Calculations on the (11-20) surface of RuRh2Co [R-3m] (4.0 Å film) with r²SCAN (remark: doubtful) yield a mean density of states in a window of roughly ±0.2 eV centred on EF of 1.135 states/eV per atom, a spin polarization near the Fermi level of -18.10 % and a highest spin moment of any atom of 2.231 μB.

With vdW-DF3-opt2, we obtain for a (11-20)-oriented surface of La4N2O [No. 166] (slab thickness = 9.1 Å) a mean density of states in a window of roughly ±0.2 eV centred on EF of 0.597 states/eV per atom.

With GGA-PBEsol, we obtain for a (11-20)-oriented surface of SrAuBi [No. 187] (slab thickness = 9.5 Å) a mean density of states in a window of roughly ±0.2 eV centred on EF of 0.423 states/eV per atom.

Calculations on Ni2SnSb [Pmmn] with MS1 yield a mean density of states in a window of roughly ±0.2 eV centred on EF of 0.500 states/eV per atom.

With r²SCAN, we obtain for a (010)-oriented surface of Co4Pt3Ni [No. 71] (slab thickness = 7.5 Å) a mean density of states in a window of roughly ±0.2 eV centred on EF of 0.898 states/eV per atom, a spin polarization near the Fermi level of -69.51 % and a highest spin moment of any atom of 2.196 μB.

With r²SCAN, we obtain for a (010)-oriented surface of Zr5FePt2 [No. 55] (slab thickness = 10.3 Å) a mean density of states in a window of roughly ±0.2 eV centred on EF of 0.868 states/eV per atom.

Calculations on LiMnIrO6 [No. 149] with GGA-PBEsol (remark: doubtful) yield a mean density of states in a window of roughly ±0.2 eV centred on EF of 0.506 states/eV per atom, a spin polarization near the Fermi level of -48.57 %, an isotropic shear modulus μ (Hill approximation) of 37.88 GPa, a polycrystalline Young's modulus (Hill) of 95.74 GPa, a C11 of 211.5 GPa and a C12 of 97.05 GPa.

With GGA-PBEsol, we obtain for a (010)-oriented surface of YScMn2CSi2 [No. 8] (slab thickness = 3.7 Å) a mean density of states in a window of roughly ±0.2 eV centred on EF of 0.681 states/eV per atom and a spin polarization near the Fermi level of -7.73 %.

With BLYP, we obtain for the (100) surface of WMo2Al8 [C2/m] (13.5 Å film) a mean density of states in a window of roughly ±0.2 eV centred on EF of 0.455 states/eV per atom.

Calculations on a (100)-oriented surface of MoPt2 [No. 71] (slab thickness = 6.9 Å) with vdW-DF3-opt1 yield a mean density of states in a window of roughly ±0.2 eV centred on EF of 1.117 states/eV per atom.

With r²SCAN, we obtain for the (010) surface of Nb3Pd [Cmmm] (6.6 Å film) a mean density of states in a window of roughly ±0.2 eV centred on EF of 0.949 states/eV per atom.

Calculations on a (11-20)-oriented surface of SrTiSn3 [No. 194] (slab thickness = 6.9 Å) with vdW-DF-cx yield a mean density of states in a window of roughly ±0.2 eV centred on EF of 0.968 states/eV per atom.

With rev-vdW-DF2, we obtain for a sheet of PtNiS4 [No. 10] (2L) a mean density of states in a window of roughly ±0.2 eV centred on EF of 0.319 states/eV per atom.

With HSE, we obtain for a (110)-oriented surface of TiNb2As [No. 82] (slab thickness = 14.4 Å) a mean density of states in a window of roughly ±0.2 eV centred on EF of 0.550 states/eV per atom.

With TASK, we obtain for a (11-20)-oriented surface of BaPdZnAl [No. 160] (slab thickness = 8.7 Å) (remark: doubtful) a mean density of states in a window of roughly ±0.2 eV centred on EF of 0.616 states/eV per atom.

With r²SCAN, we obtain for the (001) surface of PtBiS [P213] (9.4 Å film) a mean density of states in a window of roughly ±0.2 eV centred on EF of 0.347 states/eV per atom.